Calculated properties

## FeAl2Si [P63/mmc]
PET-OMat-S (machine-learned potential) results
min. optical phonon freq. at Γ (imag. as negative): 144.1 cm-1

## As1 Te2 [#12]
PET-OMat-S (machine-learned potential) results
min. optical phonon freq. at Γ (imag. as negative): -36.54 cm-1

## As1 Cd1 Cu1 [#186], in the CuZnAs lattice
HSE06 hybrid DFT results
min. optical phonon freq. at Γ (imag. as negative): -30.07 cm-1

## Ga1 In5 P6 [#21]
GGA-PBEsol results
min. optical phonon freq. at Γ (imag. as negative): 62.82 cm-1

## Br1 I1 Mg4 N2 [#166]
PET-MAD-S 1.6 (machine-learned potential) results
min. optical phonon freq. at Γ (imag. as negative): 44.46 cm-1

## BeHgZn3S3Te2 [Cm]
MACE-MPA-0+D3(BJ) (machine-learned potential) results
min. optical phonon freq. at Γ (imag. as negative): 30.14 cm-1

## NaAuTe [F-43m]
PET-MAD-S 1.6 (machine-learned potential) results
min. optical phonon freq. at Γ (imag. as negative): -25.81 cm-1

## MgCd4Te5 [I-4m2]
PET-OMat-S (machine-learned potential) results
min. optical phonon freq. at Γ (imag. as negative): 28.68 cm-1

## Ge2 Hf1 O8 Ti1 [#82], at a pressure of 4 GPa
r2SCAN meta-GGA results
min. optical phonon freq. at Γ (imag. as negative): 153.1 cm-1
average ε∞: 5.137
polarization-averaged long-wavelength refractive index: 2.267
Δn (ne − no): -0.085

## PtPd6Ag [Fm-3m]
HSE06 hybrid DFT results
min. optical phonon freq. at Γ (imag. as negative): 94.51 cm-1

## Cu4 Pt5 [#139]
GGA-PBEsol results
min. optical phonon freq. at Γ (imag. as negative): 83.67 cm-1

## Ag1 Au1 Na2 Se2 [#187], in the Na2AgAuTe2 lattice
HSE06 hybrid DFT results
min. optical phonon freq. at Γ (imag. as negative): -83.55 cm-1

## Ba1 Mg1 O8 Si2 Sr2 [#164], in the BaCa2MgSi2O8 lattice
rigid-ion Morse (force field) results
min. optical phonon freq. at Γ (imag. as negative): 25.83 cm-1

## Ag2 F6 Rb1 Rh1 [#148], (11-20) biaxial strain, ε = -0.8%
r2SCAN meta-GGA results
min. optical phonon freq. at Γ (imag. as negative): 61.16 cm-1
average ε∞: 2.840
polarization-averaged long-wavelength refractive index: 1.685

## Ba4 Po3 S1 [#221]
r2SCAN meta-GGA results
min. optical phonon freq. at Γ (imag. as negative): -42.98 cm-1
average ε∞: 5.620
polarization-averaged long-wavelength refractive index: 2.371
Δn (ne − no): 0.000

## Bi1 Rb1 Sr1 [#129]
r2SCAN meta-GGA results
min. optical phonon freq. at Γ (imag. as negative): 29.66 cm-1